Simulation summary

| Compound | Symmetry | Case | Theory | Remark | Result |
|---|---|---|---|---|---|
| gaseous Cu(acac)(PH3) | - | name: (acetylacetonato)(phosphine)copper | G0W0@ωB97X-D3(BJ)//ωB97X-D3(BJ) | not checked against measurements | IE of occupied level 19, numbered from the top with degenerate levels merged 18.7 eV; IE of occupied level 20, numbered from the top with degenerate levels merged 21.9 eV; IE of occupied level 21, numbered from the top with degenerate levels merged 22.0 eV; IE of occupied level 22, numbered from the top with degenerate levels merged 23.4 eV; IE of occupied level 23, numbered from the top with degenerate levels merged 24.0 eV; IE of occupied level 24, numbered from the top with degenerate levels merged 30.7 eV |
| Cl:Si0.5Ge0.5(100)-2×1 with one terminal Cl on each of the two atoms of every dimer | - | one impact of a neutral 50 eV Ar atom, incident at 75° from the normal, on a line that passes 1.85 Å from Cl 1.9 Å above the top and 1.08 Å from Cl 2.0 Å above the top, slab at 0 K, depths below the host's highest atom, negative above it | r2SCAN molecular dynamics | one trajectory, not a mean | distance from the impinging particle to its closest neighbor after 25.9 fs of simulation time 3.13 Å; distance from the impinging particle to its closest neighbor after 30.1 fs of simulation time 2.84 Å; distance from the impinging particle to its closest neighbor after 68.2 fs of simulation time 2.22 Å; distance from the impinging particle to its closest neighbor after 84.8 fs of simulation time 1.87 Å; distance from the impinging particle to its closest neighbor after 104 fs of simulation time 2.92 Å; distance from the impinging particle to its closest neighbor after 140.4 fs of simulation time 2.70 Å |
| amorphous In-Ga-Zn oxide (In:Ga:Zn = 1:4:1) | - | O atom (bonded to 1 In and 3 Ga; 3.35 Å from the defect) at an O vacancy (charge 0; the missing O was bonded to 1 In and 2 Ga; nearest metals Ga at 1.8 Å, In at 1.8 Å, Ga at 2.6 Å, Ga at 3.3 Å and Ga at 3.3 Å) | LAK on r2SCAN geometries | such values missed their lab check; a learned potential made the glass | ¹⁷O quadrupolar coupling constant C_Q 2.45 MHz |
| α-quartz SiO2(10-10) with 7.6 vicinal silanols per nm² | - | etch step (*O)2SiF2 + H2O(g) → (*O)SiF2(OH) + *OH (H2O breaking the Si-O back bond; once the site has reacted with 1 HF), 1.31 nm² cell | HSE06-D3(BJ)//r2SCAN+rVV10 | r2SCAN+rVV10 missed its lab check on barriers; a higher saddle may lie on the way | activation energy Ea with respect to the adsorbed reactant state 1.34 eV; transition state energy ETS referenced to the free reactants 0.67 eV; Ea,rev 1.02 eV |
| a-InGaZnO (In:Ga:Zn = 2:3:1) | - | Ga atom (neighbours O at 1.87, 1.87, 1.97 and 2.01 Å; H at 1.69 Å; nearest metal Ga at 3.19 Å; 1.69 Å from the defect) at an O vacancy with one H 4.2 Å away (charge -1; as H on metal; the missing O was bonded to 2 In and 2 Ga; the metals nearest to the vacant site are In at 1.6 Å, Zn at 1.8 Å, Ga at 1.9 Å, Ga at 3.1 Å and Ga at 3.6 Å) | HSE06 on r2SCAN geometries | such values missed their lab check; a learned potential made the glass; it may ionize in a larger cell; metals trap two of the electrons, and in HSE06 such forms are almost never as stable as charge +1 | NQCC C_Q for Ga-71 -7.6 MHz; asymmetry ηQ of the quadrupole coupling tensor 0.42 |
| decomposition of HCOOH* into CHOH* and O* over Rh(211) with MeCp preadsorbed at 1.7 × 10¹⁴ cm⁻² | - | 1.78 nm² cell | r2SCAN+rVV10//rev-vdW-DF2 | not checked against measurements; the layer has a lower arrangement that the search missed; the slab's lower magnetic state isn't used | ΔEr (each adsorbed species calculated separately) -0.28 eV |
| 4H-carborundum | P63mc, #186 | Ir_i center, 4H polytype, charge +2, spin 1/2, about Cs symmetry, nucleus: Si with 4 C at 1.87 to 1.88 Å, 3.76 Å from the atom with the most spin | DD-PBE0 on HSE06 geometries | this charge is never the stable one; sensitive to the k-mesh | Voronoi spin population of the atom 0.023 electrons |
| tetragonal TiTaN2 | I41/amd, #141 | Au_Ti center, an ordered alloy | r2SCAN | - | partial charge on gold from Bader analysis 0.28 e; local magnetic moment on Au 0 μ_B; relaxation volume 9.3 Å^3; nearest Au–N separation 2.11 Å |